| Compound | Symmetry | Case | Method | Remark | Result |
|---|---|---|---|---|---|
| Tl2PbSb | P4/nmm | - | r²SCAN, quasi-harmonic to first order | - | mean linear thermal expansion coefficient at room temperature from r2SCAN 32.9 ppm/K; r2SCAN Grüneisen parameter γ at room temperature 2.37; isochoric temperature derivative of pressure at room temperature from r2SCAN 3.19 MPa/K |
| BiBrCl2 | Immm, no. 71 | - | r²SCAN+D4 | - | DOS effective mass of electrons mde 1.64 m_e; closest approach in energy of the next band to the lowest conduction band in the vicinity of the CBM 2.15 eV; effective electron mass mn* in the direction of lowest mass 0.06 m_e; vertical energy gap from the conduction band edge to the next band up 2.31 eV; m*_DOS,h 3.17 m_e; smallest separation ΔE_min to the next band for near-edge hole states 0.35 eV |
| Au2BaGeSe4 | P-421c, no. 114 | - | HSE06 | - | calculated direct band gap 2.42 eV |
| Be2F3O3V | C2, no. 5 | - | r2SCAN | - | formation energy from the elements -3.04 eV/atom |
| K2NiF4-type Ba2S4Zr | - | - | r²SCAN+rVV10 | - | V/N 27.7 Å3/atom |
| NiAs-type TeZr | - | - | r²SCAN+rVV10, for the best-conducting or the mean polarisation | above a zero of ε1 at 0.41 eV that is too damped to count | lowest plasmon energy ħω_p (highest-conductivity or averaged polarization) 18.11 eV |
| LiZn2 | Fd-3m, no. 227 | - | r2SCAN | - | formation energy from the elements -0.18 eV/atom |
| Au2H6KNa | I-4m2, no. 119 | - | r²SCAN with independent particles and HSE06's gap | - | theoretical maximum solar cell efficiency for a film 50 nm thick 22.8 % |
| Nb7Ru | Im-3m, no. 229 | - | isotropic Eliashberg theory in PBEsol | - | isotropic Eliashberg Tc 3.1 K |
| H6LiMnSr2 | Fm-3m, no. 225 | share: 20 | PBE0 with 20% exact exchange | - | PBE0 bandgap (20% HF exchange) 3.47 eV |
| Na2SrSbH | P4/mbm | - | r²SCAN+rVV10, averaged at 300 K | - | direction-averaged hole mass 0.37 m_e |
| Na4Sb3Sn | Pmm2, no. 25 | - | r²SCAN+rVV10, from the optical spectrum | - | Drude plasma frequency 2.83 eV |